Within r2SCAN+rVV10, MgHgGe2P4 [I-4] is found to have a lattice contribution to the thermal conductivity along a at 300 K (Boltzmann transport, r2SCAN functional) of 6.15 W m-1 K-1, a lattice thermal conductivity along the b axis at 300 K (BTE, r2SCAN) of 6.15 W m-1 K-1, a phonon thermal conductivity along the c axis at 300 K from r2SCAN Boltzmann transport calculations of 5.39 W m-1 K-1, a cutoff MFP giving half of the total lattice thermal conductivity at 300 K by the BTE with the r2SCAN meta-GGA of 117.5 nm, a directionally averaged lattice thermal conductivity κl at 300 K for a monoisotopic composition (Peierls–Boltzmann equation, r2SCAN) of 6.05 W m-1 K-1 and a r2SCAN BTE 4ph share of heat-carrying phonon scattering at T = 300 K of 14.9 %.